DFT results

Compound	Space group	Case	Theory	Electron work function [eV]
Fe$_6$Al$_2$B	Fm$\bar{3}$m	(111) surface plane	r2SCAN	4.7
WTc$_2$Si	Fm$\bar{3}$m	(221) surface plane	r2SCAN	4.4
NbSi	Pnma	(211) surface plane	r2SCAN	4.2
MgHf$_2$N$_3$	Pnma	(102) surface plane	r2SCAN	2.1
MnFe$_4$	Fmmm	(115) surface plane	r2SCAN	4.7
Ag$_6$CrF$_{12}$	R$\bar{3}$	(01$\bar{1}$2) surface plane	r2SCAN	6.5
CaFeAl$_4$	Pmma	(001) surface plane	r2SCAN	3.1
PaZn3	P63/mmc	(10-10) surface	r2SCAN	4.2